| crystal | symmetry | case | functional | remark | equilibrium activation energy Q for diffusion via Ir vacancies in the Ir-rich limit, measured from its lowest-energy site [eV] | Q (V_Ir mechanism, equilibrium, Si-rich, from the most stable site) [eV] |
|---|---|---|---|---|---|---|
| IrSi (iridium monosilicide) | No. 62 | Fe impurity, element-rich limits at μi = μi(pure element) or where a vacancy formation energy reaches zero, other compounds neglected | RPBE on r2SCAN geometries | the same calculation in r2SCAN missed its lab check; this route is in doubt | 4.22 | 2.89 |